PBEsol+SOC gives Fe4Se3S3 (No. 155) a density of states within about 0.4 eV of the Fermi level of 0.819 states/eV per atom, a largest spin moment on one atom of 0.643 μB and a largest orbital moment on one atom, in size of 0.033 μB. r2SCAN+SOC gives a magnesium substitutional on indium (MgIn) in La4InGa2 (No. 166) (1-in-4 replacement) a substitution energy of 0.75 eV. optB88-vdW predicts that a germanium substitutional on arsenic (GeAs) in Bi4As2Se3 (No. 164) (1-in-8 replacement) (remark: doubtful: it includes the strain energy of another functional's geometry) has a substitution energy of 0.96 eV. BLYP gives a (010) film of CaIr2B2 (about 9 Å thick, with Sr for the outermost Ca) a density of states within about 0.2 eV of the Fermi level of 0.418 states/eV per atom. DFT-PBEsol predicts that half-Heusler TmPtSb (110) (4.6 Å thick film) has a magnetic moment of 0.48 μB per atom. DFT-HSE06 predicts that a niobium substitutional on germanium (NbGe) in thortveitite-type scandium pyrogermanate (1-in-6 replacement) has a lattice constant a of 6.513 Å, a lattice constant b of 8.793 Å, a lattice constant c of 4.987 Å, a mean distance from the doped site to its 4 nearest neighbours of 1.914 Å and a change in volume per atom of 1.885 %. DFT-HSE06 gives Au substituting for Si in Ni3Si (Pm-3m) (11.1% Au) a density of states within about 0.4 eV of the Fermi level of 0.595 states/eV per atom. DFT-HSE06 predicts that a gold substitutional on aluminum (AuAl) (site 1 of 2) in D022 tantalum trialuminide (1-in-27 replacement) has a substitution energy of 0.81 eV. PET-OMat-S (machine-learned potential) predicts that CoPt2Pd (No. 166) has a volume of 14.5 Å³ per atom. DFT-PBEsol predicts that a ruthenium substitutional on silver (RuAg) in silver indium selenide (No. 166) (1-in-13 replacement) has a substitution energy of 0.26 eV. DFT-PBEsol predicts that Ti2IrGe2 (100) (No. 12) (8.7 Å thick film) has a work function of 4.43 eV. PBEsol+DMFT gives Fe4Co7Pt3 (No. 99) a largest lasting moment of a d shell in the paramagnet of 2.339 μB and a largest instantaneous moment of a d shell of 2.638 μB.